Simulation summary

| formula | system | theory | result |
|---|---|---|---|
| single K atom on a freestanding h-BN monolayer with a tetravacancy made by removing one boron atom and its three nearest neighbours | where it lands | r²SCAN+rVV10 | QTAIM charge of K 0.85 e; Hirshfeld spin moment of K 0.07 Bohr magnetons; spin moment of the whole cell (N↑ − N↓) 1 Bohr magnetons; shortest K-B distance 2.98 Å |
| lone potassium atom on a free-standing one-layer 1H-TaS2 membrane with one missing S atom in the top face | where it lands from below | rev-vdW-DF2 | QTAIM charge of K 0.89 e; Hirshfeld spin moment of K 0.00 Bohr magnetons; spin moment of the whole cell (N↑ − N↓) 0 Bohr magnetons; shortest K-S distance 3.10 Å |